Within HSE06+D3(BJ), Ca3Sb2S4Te2 in R-3m, #166 (+1.5% biaxial strain in the (0001) plane, other dimensions held) (remark: without LO-TO splitting) is found to have a highest zone-center phonon frequency of 321 cm-1.

ordered InOI0.75Br0.25 in Cm, #8 was studied in HSE06+D3(BJ) (remark: without LO-TO splitting), where its highest zone-center phonon frequency equals 624 cm-1.

Ag3AuTe2 in R32, #155 was studied in PBEsol (remark: without LO-TO splitting), where its highest zone-center phonon frequency equals 198 cm-1.

SnCd2SSe2 in P3m1 was studied in r2SCAN (remark: without LO-TO splitting), where its highest zone-center phonon frequency equals 213 cm-1.

Within PBEsol, magnesium boron nitride in P63/m, #176 (at 12 GPa) (remark: without LO-TO splitting) is found to have a highest zone-center phonon frequency of 1072 cm-1.

Within r2SCAN, Hf5Ru3 in P4/mmm, #123 (remark: without LO-TO splitting) is found to have a highest zone-center phonon frequency of 209 cm-1.

Within PBEsol, BaSb in P-62m, #189 (remark: without LO-TO splitting) is found to have a highest zone-center phonon frequency of 167 cm-1.

ordered RbBa0.5Sr0.5Sb in P-4m2, #115 was studied in SevenNet-l3i5 (machine-learned potential) (remark: without LO-TO splitting), where its highest zone-center phonon frequency equals 82 cm-1.

Ba2LaTaO6 in C2/m, #12 was studied in PBEsol (remark: without LO-TO splitting), where its highest zone-center phonon frequency equals 773 cm-1.

Within SOGGA11, CsIrSe2 in P63/mmc, #194 (remark: without LO-TO splitting) is found to have a highest zone-center phonon frequency of 219 cm-1.

Within r2SCAN, L12 ZrPt3 in Pm-3m, #221 (+0.75% biaxial strain in the (001) plane) (remark: without LO-TO splitting) is found to have a highest zone-center phonon frequency of 169 cm-1.

L12 Pd3Sn in Pm-3m was studied in PET-OMAD-S (machine-learned potential) (remark: without LO-TO splitting), where its highest zone-center phonon frequency equals 203 cm-1.

Ti2TaNi in P4/mmm was studied in PBEsol (remark: doubtful: it relaxed to a cell whose proportions differ from the given one's by over 8%; without LO-TO splitting), where its highest zone-center phonon frequency equals 263 cm-1.

Within MACE-MPA-0 (machine-learned potential), Y2Pt3Zn in R-3m, #166 (remark: without LO-TO splitting) is found to have a highest zone-center phonon frequency of 231 cm-1.

In4PN2Sb in P-4m2, #115 was studied in PBEsol (remark: without LO-TO splitting), where its highest zone-center phonon frequency equals 442 cm-1.

Within PBEsol, ordered Mg0.6Zn0.4S0.6Se0.4 in R3m, #160 (remark: without LO-TO splitting) is found to have a highest zone-center phonon frequency of 381 cm-1.